Computed values

Al4In2P5Sb [P3m1], neutral vacancy on the Al sublattice (site 4 of 4), supercell size: 36 atoms, reference: pure elements
functional: MACE-MPA-0 (machine-learned potential)
defect formation energy: 3.6 eV

Ga2In2N3As [Cm], neutral vacancy on the In sublattice (next to 2 N), supercell size: 32 atoms, reference: pure elements
functional: PBEsol
defect formation energy: 0.4 eV